First-principles data

When CrIn3Mg2S8 in R-3m, #166 is calculated with derived from Berry phases for the Born charges (r2SCAN), the mean Born charge of In is 3.30 e.